Computed values

Formula & Symmetry & Case & Method & Result \\
\hline
K3Cu3P2 & R-3m & temperature: 300, carriers: electrons, doping: 19 & DFT-r2SCAN & second-best-axis μn at 300 K computed with AMSET 44 cm² V⁻¹ s⁻¹; relative contribution of polar optical phonons to electron scattering in the pure crystal at 300 K 98 %; polar optical phonon scattering rate of electrons in the pure crystal at 300 K 104.8 per ps; electron conductivity σn at 300 K (10¹⁹ electrons/cm³, AMSET) 112 S/cm; deformation potential constant E1 for electrons 1.1 eV; ε_inf specified in the AMSET settings 6.7 \\
MgZn2O3 & P-3m1 & temperature: 300, carriers: electrons, doping: 19 & DFT-r2SCAN & second-best-axis μn at 300 K computed with AMSET 210 cm² V⁻¹ s⁻¹; relative contribution of polar optical phonons to electron scattering in the pure crystal at 300 K 97 %; polar optical phonon scattering rate of electrons in the pure crystal at 300 K 29.4 per ps; electron mobility at n = 10¹⁹ cm⁻³ and 300 K (AMSET) 179 cm² V⁻¹ s⁻¹; electron conductivity σn at 300 K (10¹⁹ electrons/cm³, AMSET) 287 S/cm; maximum figure of merit zT under electron doping at 300 K using an assumed lattice thermal conductivity 0.10 \\